Simulation summary

PBEsol on HSE06 geometries predicts that La_Hf–V_O in monoclinic HfO2 (charge 0, spin 1/2, on the O site with 3 Hf at a mean 2.08 Å, about C1 symmetry, nucleus: Hf with 6 O at 2.01 to 2.24 Å, 3.57 Å from the atom with the most spin) has a net spin on the atom (in its Voronoi cell) of 0.224 electrons.

DD-PBE0 on HSE06 geometries gives B on Si's site next to N on Si's site in diamond cubic Si (Fd-3m) (charge -1, spin 1/2, about C3v symmetry, nucleus: Si with 4 Si at 2.35 to 2.36 Å, 3.42 Å from the atom with the most spin, mean of 3 alike) (remark: sensitive to the k-mesh) a net spin on the atom (in its Voronoi cell) of 0.029 electrons.

DD-PBE0 on HSE06 geometries predicts that interstitial Ag in α-quartz SiO2 (P3221) (charge +2, spin 1/2, about C2 symmetry, nucleus: Ag with 6 O at 2.06 to 2.50 Å, part of the defect and with the most spin) has a net spin on the atom (in its Voronoi cell) of 0.622 electrons.

PBEsol on HSE06 geometries predicts that a V_N center in sinoite (Si2N2O) (charge +2, spin 1/2, about C1 symmetry, nucleus: Si with 1 O at 1.59 Å and 2 N at 1.68 to 1.69 Å, 3.09 Å from the atom with the most spin) (remark: this charge is never the stable one) has a net spin on the atom (in its Voronoi cell) of 0.256 electrons.

HSE06 gives a P_i center in InP (charge 0, spin 1/2, about Cs symmetry, nucleus: In with 4 P at 2.45 to 2.60 Å, 2.45 Å from the atom with the most spin) a net spin on the atom (in its Voronoi cell) of 0.008 electrons, a net s spin on the atom (in its PAW sphere) of -0.004 electrons, a net p spin on the atom (in its PAW sphere) of -0.009 electrons and a net d spin on the atom (in its PAW sphere) of 0.013 electrons.

HSE06 predicts that a C_O center in ZrHfO4 (Pc) (polar orthorhombic phase, Hf and Zr in alternate (001) planes, charge +1, spin 1/2, on the O site with 2 Hf and 2 Zr at a mean 2.19 Å, about C1 symmetry, nucleus: Hf with 6 O at 2.06 to 2.25 Å and 1 C at 2.36 Å, 2.36 Å from the atom with the most spin) (remark: this charge is never the stable one) has a net spin on the atom (in its Voronoi cell) of 0.053 electrons, a net s spin on the atom (in its PAW sphere) of 0.002 electrons, a net p spin on the atom (in its PAW sphere) of 0.004 electrons and a net d spin on the atom (in its PAW sphere) of 0.038 electrons.

r2SCAN on HSE06 geometries predicts that P_Si–C_i in 4H-SiC (P63mc) (4H polytype, charge +1, spin 1, on the hexagonal site of Si, about Cs symmetry, nucleus: C with 1 C at 1.36 Å, 1 P at 1.70 Å and 1 Si at 1.82 Å, part of the defect, 1.36 Å from the atom with the most spin) has a net spin on the atom (in its Voronoi cell) of 0.606 electrons.

r2SCAN on HSE06 geometries gives a V_Sn center in cassiterite (SnO2) (charge -2, spin 1, about Ci symmetry, nucleus: Sn with 6 O at 1.96 to 2.10 Å, 3.83 Å from the atom with the most spin, mean of 2 alike) (remark: this charge is never the stable one) a net spin on the atom (in its Voronoi cell) of -0.001 electrons.

HSE06 gives a Re_Ga center in ZnGaInO4 (P2/m) (Ga and Zn ordered in rows, charge +3, spin 1/2, about Cs symmetry, nucleus: In with 6 O at 2.11 to 2.36 Å, 3.72 Å from the atom with the most spin, mean of 2 alike) a net spin on the atom (in its Voronoi cell) of 0.001 electrons and a net p spin on the atom (in its PAW sphere) of 0.001 electrons.

r2SCAN on HSE06 geometries gives an O_i center in cubic Y2O3 (charge +1, spin 1/2, about C1 symmetry, nucleus: Y with 7 O at 2.18 to 2.33 Å, 2.31 Å from the atom with the most spin) a net spin on the atom (in its Voronoi cell) of -0.006 electrons.

PBEsol on HSE06 geometries predicts that a Ga_Si center in beta-Si3N4 (charge 0, spin 1/2, about Cs symmetry, nucleus: Si with 4 N at 1.72 to 1.74 Å, 4.22 Å from the atom with the most spin, mean of 2 alike) has a net spin on the atom (in its Voronoi cell) of 0.000 electrons.

PBEsol on HSE06 geometries gives C_Si–V_Si in zinc blende SiGe (F-43m) (an ordered alloy, charge -1, spin 1/2, about Cs symmetry, nucleus: Si with 4 Ge at 2.40 to 2.45 Å, 4.33 Å from the atom with the most spin, mean of 2 alike) (remark: the ground state is unsure; may be spin-contaminated) a net spin on the atom (in its Voronoi cell) of 0.016 electrons.

r2SCAN on HSE06 geometries gives a Cu_Ti center in anatase TiO2 (I41/amd) (charge 0, spin 3/2, about C2v symmetry, nucleus: Cu with 6 O at 1.96 to 2.02 Å, part of the defect and with the most spin) (remark: a lower, rearranged state exists) a net spin on the atom (in its Voronoi cell) of 1.021 electrons.

PBEsol on HSE06 geometries predicts that Si_Zn–V_Zn in ZnO (charge +1, spin 1/2, about C1 symmetry, nucleus: Si with 4 O at 1.62 to 1.67 Å, part of the defect, 5.28 Å from the atom with the most spin) has a net spin on the atom (in its Voronoi cell) of 0.000 electrons.